DFT results

Hf2RhCu [P4/mmm] by r2SCAN meta-GGA -> ρλ product along the least favorable axis 11.7 ×10⁻¹⁶ Ω m²